Within WC, Cr3NiAl4 [P4/mmm] is found to have a density of states within about 0.2 eV of the Fermi level of 0.576 states/eV per atom, a spin polarisation near the Fermi level of -28.73 % and a largest spin moment on one atom of 2.546 μB.

Cu2NiSn [P4/mmm] (-4.5% uniaxial strain along [110], other dimensions held) was studied in HSE06, where its density of states within about 0.2 eV of the Fermi level equals 0.284 states/eV per atom, its mean Fermi velocity equals 10.30 10⁵ m/s, its energy relative to the unstrained cell equals 24.38 meV/atom and its uniaxial stress, positive in tension equals -14.08 GPa.

Within GGA-PBEsol, Ti2Si [Cmcm] (on the lattice of Ti2Ga) is found to have a density of states within about 0.2 eV of the Fermi level of 0.933 states/eV per atom.

Within LDA, TaV2C2 [Immm] (on the lattice of ZrV2C2) is found to have a density of states within about 0.2 eV of the Fermi level of 0.490 states/eV per atom.

Within MGGAC, Mn2Fe5Pd [P4mm] is found to have a density of states within about 0.2 eV of the Fermi level of 0.705 states/eV per atom, a spin polarisation near the Fermi level of -20.58 % and a largest spin moment on one atom of 3.575 μB.

Nb2Co4Al3 [P-3m1] was studied in BEEF-vdW, where its density of states within about 0.2 eV of the Fermi level equals 0.606 states/eV per atom, its spin polarisation near the Fermi level equals 32.48 % and its largest spin moment on one atom equals 0.976 μB.

Within r²SCAN, Rh5Ni [Cmmm] is found to have a density of states within about 0.2 eV of the Fermi level of 1.655 states/eV per atom, a shear modulus (Hill average) of 136.0 GPa, a Young's modulus (Hill average) of 349.4 GPa, a Poisson's ratio (Hill average) of 0.285, a longitudinal speed of sound in a polycrystal of 6.144 km/s and a transverse speed of sound in a polycrystal of 3.371 km/s.

Within GGA-PBEsol, CrNbO3 [R-3c] is found to have a density of states within about 0.2 eV of the Fermi level of 0.624 states/eV per atom, a spin polarisation near the Fermi level of 50.03 % and a largest spin moment on one atom of 3.471 μB.

In the lab, VPt3 (phase not stated) shows an ordered moment of 1 μB (for V, 1.7 K, atomically ordered). D022 VPt3 was studied in WC, where its density of states within about 0.2 eV of the Fermi level equals 0.929 states/eV per atom, its mean Fermi velocity equals 3.093 10⁵ m/s, its spin polarisation near the Fermi level equals 27.46 % and its largest spin moment on one atom equals 0.529 μB.

Within GGA-PBEsol, V4MnIr5 [P4/mmm] is found to have a density of states within about 0.2 eV of the Fermi level of 1.062 states/eV per atom, a spin polarisation near the Fermi level of 1.83 %, a largest spin moment on one atom of 1.080 μB, a magnetocrystalline anisotropy (positive for an easy axis) of 0.036 meV/atom, a magnetocrystalline anisotropy per volume (positive for an easy axis) of 0.435 MJ/m³ and an orbital moment of the most magnetic element of 0.017 μB.

HfTi2Cr2N5 [R3m] (+1.6% biaxial strain in the (0001) plane) was studied in r²SCAN, where its density of states within about 0.2 eV of the Fermi level equals 0.262 states/eV per atom, its spin polarisation near the Fermi level equals -12.52 %, its largest spin moment on one atom equals 2.541 μB, its energy relative to the unstrained cell equals 8.564 meV/atom and its mean in-plane stress, positive in tension equals 8.637 GPa.

Within LDA, BaCu2Ge [P63/mmc] is found to have a density of states within about 0.2 eV of the Fermi level of 0.411 states/eV per atom.

WPd8 [I4/mmm] (+1.2% shear strain between [100] and [001]) was studied in r²SCAN, where its density of states within about 0.2 eV of the Fermi level equals 0.700 states/eV per atom, its energy relative to the unstrained cell equals 0.678 meV/atom and its shear stress equals 1.216 GPa.

Within LDA, TaV5C4 [P4/m] is found to have a density of states within about 0.2 eV of the Fermi level of 0.542 states/eV per atom.

alpha-molybdenum diboride [P6/mmm] (+0.5% uniaxial strain along [1-100]) was studied in r²SCAN, where its density of states within about 0.2 eV of the Fermi level equals 0.476 states/eV per atom, its mean Fermi velocity equals 6.692 10⁵ m/s, its energy relative to the unstrained cell equals 0.307 meV/atom and its uniaxial stress, positive in tension equals 2.372 GPa.

Within WC, Pt3AgCu4 [Pmm2] is found to have a density of states within about 0.2 eV of the Fermi level of 0.494 states/eV per atom.